Crystal, Case, Method, Remark, Result
Si(111) with one H on each top Si atom, "etch step (*Si)3SiH + H2O(g) + H2O(g) → (*Si)3Si(OH) + H2(g) + H2O(g) (H2O replacing H, with a second H2O as the proton's relay), 1.15 nm² surface cell", rev-vdW-DF2//r²SCAN+rVV10, not checked against measurements, "total adsorption energy of both molecules before reaction, negative if bound -0.44 eV; overall reaction energy, separated reactants to separated products -0.59 eV; reaction energy with products still adsorbed, relative to the separated reactants -0.90 eV; total desorption energy of both gaseous products 0.31 eV"
amorphous SiO2 surface bearing 4.1 OH per square nanometre, "etch step (*O)3Si(OH) + HF(g) + H2O(g) → (*O)2SiF(OH) + *OH + H2O(g) (HF breaking the Si-O back bond, with H2O as the proton's relay), at one SiO₄ unit with initial-state Si–O distances of 1.59, 1.61, 1.64 and 1.65 Å, lateral cell area 1.45 nm²", ωB97M-V//r²SCAN+rVV10 with a CCSD(T) cluster correction, "not checked against measurements; one patch of a glass that a learned potential made; one site of one small amorphous model; the surface is metastable, as it has a lower form", "total adsorption energy of both molecules before reaction, negative if bound -1.23 eV; overall reaction energy, separated reactants to separated products -1.08 eV; reaction energy with products still adsorbed, relative to the separated reactants -1.80 eV"
β-phase Si3N4 (0001) surface functionalized with fluorine at 6.0 atoms/nm² and NH at 6.0 groups/nm², "etch step (*N)2(*NH)SiF + HF(g) + HF(g) → (*N)2SiF2···*NH2 + HF(g) (HF adding across the Si-N back bond (to *NH), with a second HF as the proton's relay), 1.50 nm² surface cell", HSE06-D3(BJ)//r²SCAN+rVV10 with a ωB97M-V cluster correction, not checked against measurements, total adsorption energy of the two co-adsorbed reactants (negative for exothermic adsorption) -0.65 eV; overall reaction energy (isolated reactants to isolated products) 0.28 eV; relative energy of the adsorbed product state (separated reactants = 0) -0.05 eV; energy required to desorb the volatile reaction product 0.34 eV
H-terminated Ge(111) (one H per surface Ge atom), "etch step (*Ge)3GeH + H2O(g) + H2O(g) → (*Ge)2GeH(OH) + *GeH + H2O(g) (H2O breaking the Ge-Ge back bond, with a second H2O as the proton's relay), 1.25 nm² surface cell", r²SCAN+rVV10, not checked against measurements, total adsorption energy of the two co-adsorbed reactants (negative for exothermic adsorption) -0.54 eV; overall reaction energy (isolated reactants to isolated products) 0.90 eV; relative energy of the adsorbed product state (separated reactants = 0) 0.62 eV; energy required to desorb the volatile reaction product 0.28 eV